First-principles data

| Compound | Case | Theory | Remark | dTS(H–O) of the bond formed in the reaction [angstrom] | dTS(Hf–O) of the bond formed in the reaction [angstrom] | dTS(O–H) of the bond cleaved in the reaction [angstrom] | dTS(Hf–O) of the bond cleaved in the reaction [angstrom] | Lower bound on the imaginary frequency of the transition state [cm^-1] | ZPE correction to the transition-state energy, relative to the separated reactants [eV] |
|---|---|---|---|---|---|---|---|---|---|
| amorphous HfO₂ film surface with an areal OH density of 6.7/nm² | reaction O-H* + Hf(OiPr)4 → O-Hf(OiPr)3* + iPrOH (Hf(OiPr)4 = tetraisopropoxohafnium), 2.39 nm² cell | r²SCAN+rVV10 | one patch of a glass that a learned potential made | 1.17 | 2.12 | 1.26 | 2.18 | 829 | 0.02 |